DFT results

crystal; symmetry; case; theory; remark; result
SrCaRu2Pb4O12; P-1; -; r2SCAN; -; "density 7.884 g cm⁻³; mean nearest-neighbour distance 2.070 Å; cell parameter a 5.627 Å; cell length b 6.113 Å; length of lattice vector c 8.271 Å; average bond length from Sr to its 6 closest atoms 2.449 Å"
Sn2Si5; C2/m, No. 12; -; r²SCAN-L; -; calculated minimum direct band gap 0.428 eV
(001)-oriented BiIrP surface; P21/c, No. 14; 8.8 Å film; LDA; doubtful: it includes the strain energy of another functional's geometry; surface energy γ 1.4 J m⁻²
BaNb2O6; C2/m; (010) surface, 7.8 Å film; MACE-MPA-0 (machine-learned potential); -; surface energy γ 0.6 J m⁻²
Ir2Y5; P-1, No. 2; Ru-on-Ir substitution (RuIr), 1 in 8; HSE06; -; ΔE_sub 1.1 eV
Ni4RuCo5Rh2; Cm, No. 8; -; r2SCAN; -; "average bond length from Co to its 12 closest atoms 2.536 Å; average bond length from Ru to its 12 closest atoms 2.571 Å"
tialite (TiAl2O5); -; Sc-on-Ti substitution (ScTi), 1 in 6; PBEsol; -; "calculated widest band gap in the vicinity of the Fermi level 2.954 eV; calculated energy of the lowest unoccupied state relative to the highest occupied state 0.000 eV"
GaIn8Mg6; R-3, No. 148; -; PET-MAD-S 1.6 (machine-learned potential); -; "polycrystalline shear modulus in the Voigt-Reuss-Hill approximation 9.10 GPa; VRH-averaged elastic modulus E 25.43 GPa; elastic constant C11 51.72 GPa; elastic constant C12 31.36 GPa; elastic constant C13 37.64 GPa; elastic constant C33 54.26 GPa"